When the reaction Si2H6* + Cl* → SiH3SiH2* + HCl* on Ni-terminated δ-Ni2Si(100) (axes b < a < c) precovered with 5.7 Cl per nm² (1.05 nm² cell) is calculated with r2SCAN+rVV10//rev-vdW-DF2 (remark: not checked against measurements; the layer rearranges into a higher form than its reference, and a lower one may exist; it may split as it lands; an adsorbed state may be short-lived; an adsorbate has partly split), the ΔE_rxn (species adsorbed separately) is -0.14 eV.
When the etch step (*Ge)GeF3 + HCl(g) → *GeH + GeClF3(g) (HCl breaking the last Ge-Ge back bond; once the site has reacted with 2 HF) on Ge(111), with one H on each top Ge atom (1.25 nm² cell) is calculated with HSE06-D3(BJ)//r2SCAN+rVV10 (remark: not checked against measurements; may include the relief of strain in an etched pit), the overall reaction energy (isolated reactants to isolated products) is 0.04 eV, the energy change on forming the adsorbed products from the separated reactants is -0.35 eV and the E_des of the gaseous product is 0.38 eV.
When the SiHI3* → SiI3* + H* step on ZrSi2(021) with Si termination and axes c < a < b is calculated with r2SCAN+rVV10//rev-vdW-DF2 (remark: not checked against measurements), the ΔE_rxn (species adsorbed separately) is -1.49 eV.
When NiCl2* dissociation to NiCl* and Cl* on the Al/Ni-terminated NiAl(110) surface at a preadsorbed CH3 coverage of 7.5 nm⁻² (0.94 nm² cell) is calculated with RPBE//rev-vdW-DF2 (remark: this method puts whole depositions too far uphill; the layer rearranges into a higher form than its reference, and a lower one may exist; the layer rearranges into a lower form than its reference; an adsorbed state may be short-lived; the layer has a lower arrangement that the search missed), the ΔE_rxn (species adsorbed separately) is -1.16 eV.
When the reaction B-N + CH3OH → B-OCH3 + H-N of one molecule with one B-N bond in amorphous SiBCN with 8% H (modelled as Si28B24N54C8H10) (mean over 3 typical bonds) is calculated with r2SCAN+rVV10 (remark: this method missed its lab check on reaction energies; the glass is a bond-switching model; this glass's gap and easiest reactions may be those of defects; many such bonds gave no path; at some sites the attacked bond doesn't fully break), the overall reaction energy from the free gas molecule and guest-free glass to the product (negative if downhill) is -0.08 eV.
When the surface reaction Al(CH3)3I* + Cu* → Al(CH3)2I* + Cu(CH3)* on θ-CuAl2(101) with a mixed Al/Cu surface termination is calculated with RPBE//rev-vdW-DF2 (remark: this method puts whole depositions too far uphill; an adsorbate has partly split), the ΔE_rxn (species adsorbed separately) is -0.04 eV.
We ran r2SCAN+rVV10//rev-vdW-DF2 on the CHCHCCH(O)CH2CH2CC + O → CCHCCH(O)CH2CH2CC + OH reaction with all species adsorbed on Ir(100) (remark: not checked against measurements) and found that its ΔE_rxn (species adsorbed separately) is 0.19 eV.
We ran HSE06-D3(BJ)//r2SCAN+rVV10 on the reaction O-H* + (O)2TaCl3* → (O)3TaCl2* + HCl (later ligand exchange; following O-H* + TaCl5 → O-TaCl4* + HCl and then O-H* + O-TaCl4* → (O)2TaCl3* + HCl; the grafted Ta is bonded to two O and one OH of the surface) on (0001) surface of α-Al2O3, hydroxylated with 15.3 bridging OH per nm² (1.37 nm² cell) (remark: not checked against measurements) and found that its reaction energy to the separated products is 1.46 eV, its E_adsorbed products − E_reactants, before desorption is 0.92 eV and its energy required to desorb the gaseous product is 0.54 eV.
We ran rev-vdW-DF2 on the reaction Al(N(CH3)2)3Cl* → Al(N(CH3)2)3* + Cl* on Al-terminated Ni2Al3(10-11) (remark: this method puts whole depositions too far uphill) and found that its ΔE_rxn (species adsorbed separately) is -0.36 eV.
We ran rev-vdW-DF2 on HfHNF* → HfHF* + N* on the Hf/N-terminated HfN(100) surface (remark: this method puts whole depositions too far uphill) and found that its ΔE_rxn (species adsorbed separately) is 2.55 eV.
We ran r2SCAN+rVV10//rev-vdW-DF2 on c-[C(O)CCHCH2CHCCH2CH2]* → CCHCH2CHCCH2CH2CO* on Pt(111) (remark: not checked against measurements) and found that its ΔE_rxn (species adsorbed separately) is -0.78 eV.
When the reaction Cl* + H* → HCl(g) (recombinative desorption) at two bonded surface atoms (In-Cl and Sb-H) on otherwise adsorbate-free InSb(110) surface (1.80 nm² cell) is calculated with rev-vdW-DF2//r2SCAN+rVV10 (remark: not checked against measurements), the reaction energy to the separated products is 0.84 eV, the energy change of reaction up to the adsorbed products is 0.45 eV and the ΔE_des of the gaseous product is 0.39 eV.